Computed values

CoIr9Ru2 in P4/mmm, (001)-plane biaxial strain: +2.4% | PET-OMat-S (machine-learned potential) | energy relative to the unstrained structure: 25.75 meV per atom | half-trace of the in-plane stress tensor (compression negative): 11.72 GPa
Mn12Si5 in R32 | LAK | N(E) within ~0.4 eV of EF: 0.627 states/eV per atom | spin polarization near EF: -44.44 % | maximum site-projected spin moment: 3.582 μB
HgCd3Se2Te2 in Amm2 | PET-OMat-S (machine-learned potential) | VRH shear modulus G: 13.83 GPa | polycrystalline Young's modulus (Hill): 37.08 GPa | polycrystalline Poisson's ratio ν (Hill average): 0.341 | polycrystalline P-wave velocity: 3.107 km s⁻¹ | transverse elastic wave velocity in the polycrystal: 1.526 km s⁻¹ | θD from the mean sound velocity: 158.7 K
AlAgPtRu in F-43m | HSE06 | theoretical Eg: 0.00 eV
Y2CoNi4Si3 in P-4m2 | PBEsol | N(E) within ~0.2 eV of EF: 0.826 states/eV per atom | spin polarization near EF: -21.04 % | maximum site-projected spin moment: 1.493 μB
AlHf7N2 in Fm-3m, at the lattice parameters of Ti7AlN2 | BLYP | N(E) within ~0.2 eV of EF: 0.721 states/eV per atom
Li4Au4Pt in I4/mmm | PBEsol | formation energy from the elements: -0.47 eV/atom
Ir13Fe3 in Amm2 | r2SCAN | N(E) within ~0.4 eV of EF: 0.884 states/eV per atom | spin polarization near EF: 0.88 % | VRH shear modulus G: 181.1 GPa | polycrystalline Young's modulus (Hill): 456.8 GPa | maximum site-projected spin moment: 3.252 μB | polycrystalline Poisson's ratio ν (Hill average): 0.262
RuSr3O6 in C2/m, uniaxial strain ε = -0.5% along [100] | WC | N(E) within ~0.2 eV of EF: 0.485 states/eV per atom | spin polarization near EF: 93.73 % | maximum site-projected spin moment: 1.219 μB
RbPbCl3 (rubidium lead trichloride) in R-3c, at the lattice parameters of RbPbBr3 | r2SCAN | directional harmonic mean hole mass ⟨1/mh*⟩⁻¹: 0.371 m_e
Ge2TeSe6 in C2/m | r2SCAN | theoretical Eg: 0.00 eV
Pb2SnFeO6 in R-3, R-3 ordering, 0% unlike pairs | HSE06 (remark: doubtful: it includes the strain energy of another functional's geometry) | formation energy from the elements: -1.26 eV/atom
Sn2InCo3 in P4mm | LDA | N(E) within ~0.2 eV of EF: 0.966 states/eV per atom | spin polarization near EF: -44.50 % | maximum site-projected spin moment: 1.504 μB
Ga3B3As4Sb2 in P3m1, on the lattice of Al3B3As4Sb2 | HSE06 (remark: doubtful) | theoretical lowest direct band-gap energy E_dir: 0.584 eV
GaPt5As in P4/mmm | TPSS | theoretical Eg: 0.00 eV
Sn2In3PtSr3 in P-62m, uniaxial strain ε = -0.5% along [0001] | revTPSS | N(E) within ~0.2 eV of EF: 0.381 states/eV per atom